crystal & symmetry & system & theory & surface energy σ [J/m²] \\
\hline
orthorhombic ordered W0.5Mo0.5 & Cmmm, orthorhombic & (100) facet, thickness t = 7.9 Å & SevenNet-0 (machine-learned potential) & 4.49 \\